Computed values

TiSe3 (Cmcm) by rev-vdW-DF2 => D(E) averaged from about 0.2 eV below to about 0.2 eV above E_F 0.206 states/eV per atom
NbW4Mo (C2/m), -3% uniaxial strain along [010] by vdW-DF2 => D(E) averaged from about 0.2 eV below to about 0.2 eV above E_F 0.443 states/eV per atom, E_strain 13.89 meV per atom, uniaxial normal stress (compression negative) -8.323 GPa